Simulation summary

PBEsol predicts that Ca-site Ba (BaCa) (next to 2 Ca and 10 Sr) in Sr₅Ca₃ (I4/mmm) (sublattice concentration 1/12) has a DOS near EF (about ±0.4 eV) of 1.130 states/eV per atom.

LDA gives Ga substituting for Al (site 2 of 2) in In4Al2N5P (Cm) (1 in 4) a DOS near EF (about ±0.4 eV) of 0.063 states/eV per atom.

r2SCAN+rVV10 gives TiMoS₂Se₂ (P3m1) a DOS near EF (about ±0.4 eV) of 0.204 states/eV per atom.

PBE predicts that Mn5Si3-type pentatitanium trisilicide has a DOS near EF (about ±0.4 eV) of 0.689 states/eV per atom.

PBEsol predicts that the neutral Al vacancy (VAl) (next to 10 Al and 2 Mo) in MoAl₅ (P-1) (36-atom supercell) has a DOS near EF (about ±0.4 eV) of 0.218 states/eV per atom.

r²SCAN predicts that a neutral Ta antisite on the Hf site (TaHf) in HfTaNbC₃ (P3m1) (24-atom supercell) has a DOS near EF (about ±0.4 eV) of 0.296 states/eV per atom.

PBEsol gives Si-site Sb (SbSi) in TaSiC₂ (R3m) (sublattice concentration 1/16) a DOS near EF (about ±0.4 eV) of 0.333 states/eV per atom.

PBE gives the neutral Al vacancy (VAl) (site 2 of 2) in Ga₄Al₂N₅P (P3m1) (36-atom supercell) a DOS near EF (about ±0.4 eV) of 0.150 states/eV per atom.